DFT results

fluorite titanium dioxide was studied in LAK, where its Poisson's ratio (Hill average) equals 0.324. Experiment gives TiO2 (rutile, P42/mnm) a Poisson's ratio of 0.28.
Within DFT (PBEsol), IrNi3 (space group Pmm2) is found to have a Poisson's ratio (Hill average) of 0.334, a longitudinal speed of sound in a polycrystal of 5.364 km/s, a transverse speed of sound in a polycrystal of 2.681 km/s and an elastic Debye temperature of 396.7 K.
palladium diarsenide (space group Pa-3) was studied in DFT (PBE), where its Poisson's ratio (Hill average) equals 0.314, its longitudinal speed of sound in a polycrystal equals 4.771 km/s, its transverse speed of sound in a polycrystal equals 2.485 km/s and its elastic Debye temperature equals 311.9 K.
Within DFT (PBEsol), zincblende boron phosphide (space group F-43m) is found to have a Poisson's ratio (Hill average) of 0.137, a Vickers hardness (empirical estimate) of 24.61 GPa, a longitudinal speed of sound in a polycrystal of 11.37 km/s, a transverse speed of sound in a polycrystal of 7.373 km/s and an elastic Debye temperature of 1065 K. Measurements on it find a Poisson's ratio of 0.19, a Knoop hardness of 3600 kgf/mm² and a Debye temperature of 982 K.
cubic perovskite strontium hafnate was studied in r2SCAN meta-GGA, where its Poisson's ratio (Hill average) equals 0.247, its longitudinal speed of sound in a polycrystal equals 6.582 km/s, its transverse speed of sound in a polycrystal equals 3.817 km/s and its elastic Debye temperature equals 525.3 K. Experiment gives SrHfO3 (orthorhombic perovskite, Pnma) a longitudinal speed of sound of 6118 m/s (ceramic, 298 K, 91% dense, ultrasonic pulse-echo), a transverse speed of sound of 3531 m/s (ceramic, 298 K, 91% dense, ultrasonic pulse-echo) and a Debye temperature of 490 K (ceramic, from elastic constants, 91% dense, ultrasonic pulse-echo).
cubic cesium tin bromide (space group Pm-3m) was studied in r2SCAN meta-GGA, where its Poisson's ratio (Hill average) equals 0.305, its longitudinal speed of sound in a polycrystal equals 2.938 km/s, its transverse speed of sound in a polycrystal equals 1.556 km/s and its elastic Debye temperature equals 151.5 K.
NbRu2Al (space group Fm-3m) was studied in DFT (PBE), where its Poisson's ratio (Hill average) equals 0.281, its longitudinal speed of sound in a polycrystal equals 6.568 km/s, its transverse speed of sound in a polycrystal equals 3.624 km/s and its elastic Debye temperature equals 490.0 K.
Within DFT-LDA, barium selenide (space group Fm-3m) (fixed BaTe cell) is found to have a Poisson's ratio (Hill average) of 0.168, a longitudinal speed of sound in a polycrystal of 3.162 km/s, a transverse speed of sound in a polycrystal of 1.997 km/s and an elastic Debye temperature of 190.4 K.
Within PW91, NaAu2 (space group Fd-3m) (at 2.5 GPa) is found to have a Poisson's ratio (Hill average) of 0.331, a longitudinal speed of sound in a polycrystal of 3.578 km/s, a transverse speed of sound in a polycrystal of 1.797 km/s and an elastic Debye temperature of 219.5 K.
cubic CsMnF3 (space group Pm-3m) was studied in r2SCAN meta-GGA (remark: not the ground state), where its Poisson's ratio (Hill average) equals 0.294, its longitudinal speed of sound in a polycrystal equals 4.838 km/s, its transverse speed of sound in a polycrystal equals 2.615 km/s and its elastic Debye temperature equals 343.7 K.
Within DFT (PBEsol), SrTiO3 (space group Pm-3m) (on the lattice of SrMnO3) is found to have a Poisson's ratio (Hill average) of 0.264, a longitudinal speed of sound in a polycrystal of 9.044 km/s, a transverse speed of sound in a polycrystal of 5.120 km/s and an elastic Debye temperature of 764.8 K. Experiment gives SrTiO3 (perovskite, Pm-3m) a longitudinal speed of sound of 8.03 km/s (isotropic aggregate) and a transverse speed of sound of 4.77 km/s (isotropic aggregate value). Experiment gives unstrained SrTiO3 (Pm-3m) a Poisson's ratio of 0.237. Experiment gives unstrained SrTiO3 (perovskite, Pm-3m) a Debye temperature of 689.6 K (298 K, from elastic constants, from room-temperature elastic constants).
GeZrO₃ (space group Pm-3m) (fixed SnZrO₃ cell) was studied in LAK, where its Poisson's ratio (Hill average) equals 0.300, its longitudinal speed of sound in a polycrystal equals 6.966 km/s, its transverse speed of sound in a polycrystal equals 3.724 km/s and its elastic Debye temperature equals 505.4 K.
zinc-blende GaP (space group F-43m) was studied in PBE+D3, where its Poisson's ratio (Hill average) equals 0.250, its Vickers hardness (empirical estimate) equals 7.455 GPa, its longitudinal speed of sound in a polycrystal equals 6.093 km/s, its transverse speed of sound in a polycrystal equals 3.516 km/s and its elastic Debye temperature equals 421.7 K. In the lab, GaP (F-43m) shows a Poisson's ratio of 0.307 (zincblende), a Knoop hardness of 9.45 GPa (25 g load, varies by ±1550 MPa with indenter orientation), a longitudinal speed of sound of 6.32 km/s (298 K), a transverse speed of sound of 3.75 km/s and a Debye temperature of 445 K (zincblende).
cubic aluminum antimonide was studied in DFT-LDA, where its Poisson's ratio (Hill average) equals 0.260, its Vickers hardness (empirical estimate) equals 4.867 GPa, its longitudinal speed of sound in a polycrystal equals 4.782 km/s, its transverse speed of sound in a polycrystal equals 2.722 km/s and its elastic Debye temperature equals 295.3 K. As measured, AlSb (F-43m) has a Poisson's ratio of 0.33 (zincblende), a Knoop hardness of 400 kgf/mm², a longitudinal speed of sound of 4.85 km/s (298 K), a transverse speed of sound of 2.84 km/s and a Debye temperature of 295 K (sphalerite, 300 K).
Within DFT (PBEsol), gray tin (tin) is found to have a Poisson's ratio (Hill average) of 0.273, a Vickers hardness (empirical estimate) of 3.337 GPa, a longitudinal speed of sound in a polycrystal of 3.531 km/s, a transverse speed of sound in a polycrystal of 1.975 km/s and an elastic Debye temperature of 200.5 K. Experimentally, it has a Debye temperature of 210 K (gray). Experimentally, Sn (I41/amd) has a Vickers hardness of 7 kgf/mm² (microhardness), a longitudinal speed of sound of 3320 m/s (298 K, rolled) and a transverse speed of sound of 1.67 km/s (293 K, isotropic solid). Experimentally, Sn (beta (white tin), I41/amd) has a Poisson's ratio of 0.33.
Ag (space group Fm-3m) was studied in DFT (PBEsol), where its Poisson's ratio (Hill average) equals 0.367, its longitudinal speed of sound in a polycrystal equals 3.923 km/s, its transverse speed of sound in a polycrystal equals 1.800 km/s and its elastic Debye temperature equals 236.7 K. Experiment gives Ag (Fm-3m) a Poisson's ratio of 0.37 (fcc, 298 K), a longitudinal speed of sound of 3.78 km/s, a transverse speed of sound of 1610 m/s (298 K) and a Debye temperature of 226 K (fcc, calorimetric, low-temperature limit).
Within BLYP, Cu3Au-type Pt₃Zn is found to have a Poisson's ratio (Hill average) of 0.382, a longitudinal speed of sound in a polycrystal of 3.804 km/s, a transverse speed of sound in a polycrystal of 1.664 km/s and an elastic Debye temperature of 222.1 K.
Within DFT (PBEsol), rocksalt lead selenide is found to have a Poisson's ratio (Hill average) of 0.263, a longitudinal speed of sound in a polycrystal of 3.328 km/s, a transverse speed of sound in a polycrystal of 1.886 km/s and an elastic Debye temperature of 203.2 K. As measured, PbSe (Fm-3m) has a Poisson's ratio of 0.28, a longitudinal speed of sound of 3200 m/s (300 K, ultrasonic pulse-echo), a transverse speed of sound of 1750 m/s (300 K, ultrasonic pulse-echo) and a Debye temperature of 138 K (200 K, calorimetric).
cubic perovskite rubidium cadmium chloride was studied in PBEsol+D3, where its Poisson's ratio (Hill average) equals 0.305, its longitudinal speed of sound in a polycrystal equals 4.335 km/s, its transverse speed of sound in a polycrystal equals 2.295 km/s and its elastic Debye temperature equals 253.7 K.
mercuric oxide (space group R3m) was studied in MACE-MPA-0 (machine-learned potential), where its Poisson's ratio (Hill average) equals 0.469, its longitudinal speed of sound in a polycrystal equals 3.038 km/s, its transverse speed of sound in a polycrystal equals 0.739 km/s and its elastic Debye temperature equals 94.64 K.
GaAlSbBi (space group Pmm2) was studied in DFT (PBE) (remark: doubtful), where its Poisson's ratio (Hill average) equals 0.262.
cesium lead chloride (space group Pm-3m) (fixed CsHgCl₃ cell) was studied in PBE+D3, where its Poisson's ratio (Hill average) equals 0.365. In experiments on unstrained CsPbCl3 (cubic perovskite, Pm-3m), the Poisson's ratio is 0.373 (323 K, Hill average of single-crystal constants, pulse ultrasonic elastic constants).
Within DFT (PBE), full-Heusler TaRu₂Al is found to have a Poisson's ratio (Hill average) of 0.263, a longitudinal speed of sound in a polycrystal of 6.066 km/s, a transverse speed of sound in a polycrystal of 3.440 km/s and an elastic Debye temperature of 464.9 K.
B2 AuZn was studied in DFT (PBE), where its Poisson's ratio (Hill average) equals 0.419.